Computed values

DFT-LDA run on AlB3N3P in Imm2 finished: hole effective mass (harmonic mean over directions) = 0.540 m_e
DFT (PBE) run on Y2Se2Te in I-4m2, No. 119 finished: hole effective mass (harmonic mean over directions) = 1.018 m_e, elastic constant C11 = 65.41 GPa, elastic constant C12 = 31.42 GPa, elastic constant C13 = 36.50 GPa, elastic constant C33 = 97.53 GPa